Computed values

Pt2AgGa2 [P4/mbm], (100) surface, 11.1 Å film / HISS / work function φ 5.1 eV
Cs2TcBr4I2 [I4/mmm, no. 139], (100) surface plane, 3.9 Å thin film / r²SCAN / work function φ 5.4 eV
LaAuSn [F-43m], (110) surface, 12.2 Å film / r²SCAN / work function φ 3.4 eV
Mg2PdSn2, (101) film, about 9 Å thick (on the ordered crystal's own axes), with Cd for the outermost Mg / optB88-vdW / work function φ 4.1 eV
Pt2NiZn [I4/mmm, no. 139], (100) surface plane, 3.9 Å thin film / PBEsol / work function φ 5.1 eV
Sc5Pd4Au [P4/mmm], (110) surface, 9.2 Å film / PBEsol / work function φ 3.6 eV
LaRh2P2 [P4/nmm, no. 129], (100) surface plane, 12.5 Å thin film / rVV10 / work function φ 4.1 eV
TiNb2Ru6Al3 [Immm, no. 71], (001) surface plane, 19.4 Å thin film / HSE06 / work function φ 4.5 eV